Formula	Space group	System	Functional	E_vac − E_VBM [eV]
CaZrTeO6	P-31c	(0001) surface, ending in half a plane of Ca over 3 O, from the bulk band edges	hybrid DFT (HSE06)	7.1